HCl-induced Ti–N bond rupture in the oxidized titanium nitride surface model TiF3-NH2 under aqueous conditions, 3 additional explicit water molecules, 1 M preassociated etchant, incoming ligand binds to the metal first; ωB97M-V/SMD//B3LYP-D4 (remark: this method missed its lab check; includes the metal's uptake of water; the metal may hold too few waters); reactant complex (RC) electronic energy relative to infinitely separated reactants: -178.6 kJ/mol; ΔE_elec of TS1 (Ti–Cl formation, H transfer) vs. separated reactants: -121.8 kJ/mol; electronic energy change from separated reactants to the intermediate in which the metal has gained a ligand other than water and the bond is still intact: -179.0 kJ/mol; TS2 electronic energy (Ti-N bond breaks, vs. free reactants): -107.5 kJ/mol; product complex (PC) electronic energy relative to infinitely separated reactants: -195.9 kJ/mol
bulk diffusion of Ta in Ru; RPBE (remark: the same calculation in r2SCAN missed its lab check); activation energy of diffusion, E_a, with any defect formation energy included: 4.75 eV